Calculated properties

[r²SCAN on HSE06 geometries] cubic Y2O3, Hf–vacancy defect pair (Hf_{Y}–V_{O}), charge 0, spin 1/2, on the Y site with 6 O at a mean 2.28 Å, about C1 symmetry, nucleus: Y with 5 O at 2.27 to 2.34 Å, 3.92 Å from the atom with the most spin: Voronoi spin population of the atom = 0.204 electrons
[HSE06] monoclinic HfO2 (P21/c), W–vacancy defect pair (W_{Hf}–V_{O}), charge -1, spin 3/2, on the O site with 3 Hf at a mean 2.08 Å, about C1 symmetry, nucleus: W with 5 O at 2.02 to 2.68 Å, part of the defect and with the most spin: Voronoi spin population of the atom = 2.189 electrons, net s-electron spin within the atom's projector augmented-wave sphere = 0.147 electrons, p contribution to the site's PAW-sphere spin magnetisation = 0.004 electrons, atomic d spin population ρd (PAW sphere) = 1.916 electrons, Nf↑ − Nf↓ in the atom's PAW sphere = 0.002 electrons
[PBEsol on HSE06 geometries] zinc-blende GaAs (F-43m), As on Ga's site next to Ga on As's site, charge -1, spin 1/2, about C3v symmetry, nucleus: Ga with 4 As at 2.45 to 2.46 Å, 9.32 Å from the atom with the most spin (remark: this charge is never the stable one): Voronoi spin population of the atom = 0.003 electrons
[DD-PBE0 on HSE06 geometries] diamond-cubic Ge (Fd-3m), Ag on Ge's site, at the measured lattice, charge -2, spin 1/2, about Cs symmetry, nucleus: Ag with 4 Ge at 2.43 to 2.48 Å, part of the defect, 2.48 Å from the atom with the most spin (remark: probably depends on the cell's size; sensitive to the k-mesh): Voronoi spin population of the atom = 0.125 electrons